Substitutional S on the F site (4-fold site) in Tl5F3Br2 in C2/m, no. 12 (1 in 9) was studied in DSH (remark: doubtful), where its net μ_spin per cell equals 1 μ_B and its maximum atom-resolved spin moment equals 0.352 μ_B.
The (110) surface of Ta2CN in Cmc21 (8.2 Å film) was studied in r2SCAN+rVV10, where its vacuum work function equals 3.03 eV.
Within DFT (PBEsol), Ga substituting for Ni in HfNi2Si2 in I4/mmm (1 in 10) is found to have a D(E) averaged from about 0.4 eV below to about 0.4 eV above E_F of 0.436 states/eV per atom.
Within HISS, Sb substituting for Au in NbAu2 in P6/mmm (1 in 18) is found to have a D(E) averaged from about 0.4 eV below to about 0.4 eV above E_F of 0.391 states/eV per atom.
Substitutional Au on the Pt site (site 1 of 7) in Ru-Pt compound Ru5Pt7 in Cm, no. 8 (1 in 21) was studied in DFT (PBEsol), where its D(E) averaged from about 0.4 eV below to about 0.4 eV above E_F equals 1.038 states/eV per atom.
Within HSE06 hybrid DFT, a (10-10)-oriented surface of Rh-Ni-In compound Rh2NiIn3 in P-3m1, no. 164 (11.6 Å film) (remark: doubtful: it includes the strain energy of another functional's geometry) is found to have a surface energy per unit area of 1.30 J/m2.
Within r2SCAN meta-GGA, a (110)-oriented surface of titanium ruthenium nickel antimonide Ti2RuNiSb2 in I-42d, no. 122 (8.5 Å film) is found to have an ionization energy of 4.30 eV.
BaSrPt2Te2 in Imm2 was studied in DFT (PBEsol), where its G_VRH equals 27.06 GPa, its Hill-averaged Young's modulus equals 71.42 GPa, its maximum zone-centre vibrational frequency of the computational cell equals 175.8 cm⁻¹, its BaPtTe–SrPtTe mixing energy (P63/mmc endmembers as reference) equals 7.706 meV/atom, its Voigt-Reuss-Hill Poisson ratio ν_VRH equals 0.320 and its longitudinal sound velocity v_l (polycrystalline) equals 3.382 km/s.
A nanosheet of niobium tin platinum sulfide NbSn2PtS8 in P2/m, no. 10 (1 layer) was studied in vdW-DF2, where its theoretical energy band gap equals 0.00 eV.
Within MACE-MPA-0 (machine-learned potential), a neutral vacancy on the N sublattice (site 5 of 6) in hafnium titanium niobium nitride HfTi4NbN6 in P3m1, no. 156 (48-atom cell, from the pure elements) is found to have an E_form of 1.81 eV.
Sn4S4TeSe3 in Pm, no. 6 was studied in HSE06+D3(BJ) (remark: doubtful: it includes the strain energy of another functional's geometry), where its ΔH_f equals -0.45 eV per atom.
Within PET-OMAD-S (machine-learned potential), substitutional Y on the Hf site (4-fold site) in hafnium palladium arsenide Hf6PdAs2 in P31m, no. 157 (1 in 18) is found to have a substitutional energy of 0.46 eV.
the Hf-Zr-Al compound HfZrAl in P63/mmc, no. 194 was studied in revTPSS, where its D(E) averaged from about 0.4 eV below to about 0.4 eV above E_F equals 0.879 states/eV per atom and its Zr2Al–Hf2Al mixing energy (P63/mmc endmembers as reference) equals 11.31 meV/atom.
Within DFT (PBEsol), a Cs5HF4(110) slab in I4/m, no. 87 (6.7 Å film) is found to have an ionization energy of 3.17 eV.
A (110)-oriented surface of W-Pt-Cu compound WPt2Cu in P4/mmm, no. 123 (7.8 Å film) was studied in r2SCAN meta-GGA, where its surface energy per unit area equals 2.54 J/m2.
Within r2SCAN meta-GGA, C substituting for P (next to 2 Co, 1 Fe and 1 P) in FeCoP4 in P2/m (1 in 16) is found to have a D(E) averaged from about 0.4 eV below to about 0.4 eV above E_F of 0.203 states/eV per atom, a spin polarisation near the Fermi level of 21.48 %, a net μ_spin per cell of 2.779 μ_B and a maximum atom-resolved spin moment of 0.522 μ_B.
MgZn3Se2S2 in Cmm2 was studied in PET-OMat-S (machine-learned potential), where its mean atomic volume equals 22.6 A^3/atom.
Within MACE-MPA-0 (machine-learned potential), the molybdenum chromium ruthenium nitride Mo2CrRuN4 in P-3m1, no. 164 (remark: doubtful: the cell is unstable against strain in DFT) is found to have a bulk modulus B_0 of 334 GPa.
Within DFT (PBEsol), substitutional Ca on the Ag site (site 4 of 4) in Ag4CdGe2S7 in Cc, no. 9 (1 in 8) is found to have a substitutional energy of -2.65 eV.
Within DFT-LDA, WAl5 in P6322 is found to have a D(E) averaged from about 0.4 eV below to about 0.4 eV above E_F of 0.181 states/eV per atom.
Within MACE-MPA-0 (machine-learned potential), a neutral Ni-on-Ge antisite (4-fold site) in Ca2Ni4CuGe3 in P-4m2 (30-atom cell, from the pure elements) is found to have an E_form of 1.35 eV.
Within DFT (PBEsol), a neutral vacancy on the Pt sublattice (site 1 of 5) in Nb-Pt-Al compound NbPt12Al3 in P4/mmm, no. 123 (32-atom cell, from the pure elements) is found to have an E_form of 2.10 eV.
The (11-20) surface of Li2SrSe2 in P-3m1 (10.7 Å film) was studied in SG4, where its surface energy per unit area equals 0.58 J/m2.
Within DFT (PBEsol), a (100)-oriented surface of Cu-Zn-Ga compound CuZn3Ga in Cmcm, no. 63 (4.3 Å film) is found to have a vacuum work function of 4.54 eV.
the strontium nickel germanide SrNi3Ge2 in P63/mmc, no. 194 was studied in DFT (PBEsol), where its mean atomic volume equals 16.3 A^3/atom.
Ti8FeCo3In4 in P1 was studied in r2SCAN meta-GGA, where its crystal density equals 6.695 g/cm³, its mean NN distance equals 2.445 Å, its lattice parameter a equals 6.178 Å, its b lattice parameter equals 6.440 Å, its unit-cell edge length c equals 7.601 Å and its average distance between Co and its 9 nearest neighbours equals 2.541 Å.
Within DFT (PBEsol), Lu substituting for La in BaLa2RuO6 in R-3 (1 in 8) is found to have a net μ_spin per cell of 8 μ_B and a maximum atom-resolved spin moment of 1.230 μ_B.
A nanosheet of CuC2NH2Br was studied in MGGAC, where its theoretical largest spacing between adjacent energy levels near the Fermi level equals 1.003 eV and its theoretical energy gap between occupied and unoccupied states equals 1.003 eV.
The neutral Sc self-interstitial in yttrium scandium gallium nitride Y2Sc2GaN5 in R-3m, no. 166 (30-atom cell) was studied in HSE06 hybrid DFT, where its theoretical largest spacing between adjacent energy levels near the Fermi level equals 0.729 eV and its theoretical energy gap between occupied and unoccupied states equals 0.000 eV.
Within HSE06 hybrid DFT, substitutional Co on the Au site in barium gold indium oxide Ba2AuInO4 in P4/mmm, no. 123 (1 in 4) (remark: doubtful) is found to have a theoretical largest spacing between adjacent energy levels near the Fermi level of 2.239 eV.
Within HSE06 hybrid DFT, Nb3Zn in Pm-3n is found to have a D(E) averaged from about 0.4 eV below to about 0.4 eV above E_F of 0.970 states/eV per atom.
A sheet of ZrS2 in R-3m (3 layers) was studied in DFT-LDA, where its electron affinity χ equals 5.76 eV.